formula & symmetry & functional & plasma frequency [eV] & rms Fermi velocity [×10⁵ m/s] & resistivity times mean free path [×10⁻¹⁶ Ω m²] \\
\hline
AcO8Pd6Rb & Pm-3 & DFT (r2SCAN) & 1.00 & 1.71 & 94.2 \\